Simulation summary

crystal; case; functional; remark; shortest Cl–Al bond [angstrom]; largest bonded Cl–Al distance [angstrom]; perpendicular height above the outermost heavy atom of the adsorbate-free substrate [angstrom]
bare Cu(111); Cl atom (bonded to 2 Al) of intact adsorbed Al2Cl6, coverage 1.14 per nm²; r²SCAN+rVV10; "partly dissociated, with a bond stretched by over 18%; at best metastable, as a reacted form is lower"; 2.24; 2.34; 3.6